Calculated properties

According to MACE-MPA-0 (machine-learned potential), VW2Si4Ge2 (Cm) has a bulk modulus of 213 GPa.

According to DFT (PBEsol), NbVO4 (I41md) has a density of states within about 0.4 eV of the Fermi level of 0.407 states/eV per atom, a spin polarisation near the Fermi level of 75.54 %, a shear modulus (Hill average) of 104.2 GPa, a Young's modulus (Hill average) of 271.3 GPa, an elastic constant C11 of 481.7 GPa and an elastic constant C12 of 41.93 GPa.

According to DFT-LDA, MoP2 (Cmc21) has a density of states within about 0.2 eV of the Fermi level of 0.174 states/eV per atom.

At the PET-MAD-S 1.6 (machine-learned potential) level, In2Al5AsSbP5 (Cm) shows a shear modulus (Hill average) of 37.35 GPa, a Young's modulus (Hill average) of 94.70 GPa, a highest zone-centre vibration of the computed cell of 434.1 cm⁻¹, an energy of mixing from In2Al5AsSb6 and In2Al5AsP6 in the P1 structure of 24.90 meV/atom, a Poisson's ratio (Hill average) of 0.268 and a Vickers hardness (empirical estimate) of 5.640 GPa.